Computed values

We ran r2SCAN+rVV10 on tetragonal AuGaTe2 (I-42d, #122) and found that its density is 7.30 g/cm³, its energy above competing phases is 32 meV/atom and its cohesive energy is 3.16 eV/atom.